Formula & Space group & Case & Method & Remark & Result \\
\hline
CdNZr$_{2}$ & R$\bar{3}$m & lattice parameters set to MgZr$_{2}$N values & DFT-LDA & - & DOS within ~0.2 eV of E$_{F}$ 0.661 states/eV per atom; average v$_{F}$ 3.605 10⁵ m/s \\
BiOSe & I4/mmm & +2% uniaxial deformation along [001], cell otherwise fixed & SCAN+rVV10 & - & calculated energy gap 0.58 eV \\
HfIn$_{4}$Ta & P4/mmm & - & DFT (PBEsol) & - & V/N 21.8 Å³ per atom \\
InLu$_{2}$O$_{6}$Sn$_{3}$ & C2/m & (010)-plane biaxial strain: -3%, cell clamped out of plane & r2SCAN meta-GGA & - & mean nearest-neighbour (NN) spacing 2.177 Å; distance from oxygen to the closest atom in its first coordination shell 2.147 Å; distance from O to its farthest first-shell neighbor 2.218 Å \\
MgP$_{2}$ & Pna2$_{1}$ & - & r2SCAN meta-GGA & - & B$_{0}$ 60 GPa \\
ordered PtS$_{0.6}$SeTe$_{0.4}$ & P3m1 & - & LDA (VWN) & - & calculated energy gap 0.00 eV \\
IrPdSc$_{2}$ & P4/mmm & - & r2SCAN meta-GGA & - & calculated energy gap 0.00 eV \\
AgAuY$_{2}$ & Fm$\bar{3}$m & - & PET-OMAD-S (machine-learned potential) & - & formation energy from the elements -0.61 eV atom⁻¹ \\
LiSTeY & P3m1 & - & r2SCAN meta-GGA & - & cell parameter a 4.223 Å; c 6.909 Å; mass per unit volume 3.977 g/cm^3; mean nearest-neighbour (NN) spacing 2.573 Å; mean bond length at the Y site for 3-fold coordination 2.728 Å \\
K2CdGeTe4 & I-4 & - & DFT-LDA & - & lowest ω$_{opt}$(Γ) (< 0 if imaginary) 15.94 cm-1 \\
AlPbRe & P4/nmm & - & WC & - & DOS within ~0.2 eV of E$_{F}$ 0.646 states/eV per atom \\
Sr2AgAl & P4/mmm & - & DFT (PBEsol) & - & average v$_{F}$ 3.926 10⁵ m/s; polycrystalline shear modulus in the Voigt-Reuss-Hill approximation 17.06 GPa; VRH-averaged elastic modulus E 43.59 GPa; C$_{11}$ 47.53 GPa; C$_{12}$ 21.67 GPa; C$_{13}$ 28.46 GPa \\
Cs$_{2}$HfSe$_{3}$ & Cmcm & - & SCAN & doubtful: it includes the strain energy of another functional's geometry & formation energy from the elements -1.58 eV atom⁻¹ \\
AgTi$_{4}$Zn & P4/mmm & - & DFT (PBEsol) & - & C$_{33}$ 149.2 GPa; C$_{44}$ 96.86 GPa; isotropically averaged Drude plasma energy 2.741 eV; in-plane Drude plasma frequency 2.777 eV; ω$_{p}$ ∥ c 2.669 eV; mean ρ$_{0}$ × λ over crystal directions 18.10 10⁻¹⁶ Ω m² \\
MnNi$_{5}$ & Cmmm & - & r2SCAN+rVV10 & - & DOS within ~0.2 eV of E$_{F}$ 0.660 states/eV per atom; degree of spin polarisation around E$_{F}$ -54.31 %; largest local spin magnetic moment μ$_{spin}$ 3.589 μ_B \\
C$_{4}$Si$_{2}$TaW & P3m1 & - & SevenNet-0 (machine-learned potential) & without LO-TO splitting & maximum zone-center phonon frequency (no LO-TO splitting) 759 cm-1 \\